Calculated properties

| Crystal | Symmetry | System | Functional | Remark | Bulk modulus [GPa] |
|---|---|---|---|---|---|
| BaPbTi2O6 | Fm-3m | - | MACE-MPA-0+D3(BJ) (machine-learned potential) | - | 178 |
| B2NP | P-6m2 | - | GFN1-xTB (tight binding) | doubtful: it relaxed to a cell whose proportions differ from the given one's by over 8% | 107 |
| ordered W0.5Mo0.5O3 | Cmmm | - | PET-OMat-S (machine-learned potential) | - | 161 |
| VZn3 | Pm-3m | - | SevenNet-l3i5 (machine-learned potential) | - | 131 |
| Ni4PtGe3 | Pm | - | PET-OMat-S (machine-learned potential) | - | 139 |
| L12-ordered CoPd3 | - | keeping the Pd3Ir lattice | DFT-PBE | - | 138 |
| TiNbN2 | P2/m | - | PET-OMat-S (machine-learned potential) | - | 270 |
| InGa2Sb3 | P3m1 | - | DFT-PBE | - | 41 |